First-principles data

[hybrid DFT (HSE06)] Cu2ZnGeTe2S2 (space group C2): magnetic moment = 0.0 μB per atom